formula  theory  remark  work of separation [J/m²]
Pmn2_1 WTe2 (001)/I-42d CuGaS2 (101) interface  r2SCAN+rVV10  this method failed a lab check: work of separation  0.26